Simulation summary

PBE gives TiNaTlF₆ in F-43m, cubic (remark: doubtful) a CBM effective mass of 8.83 m0.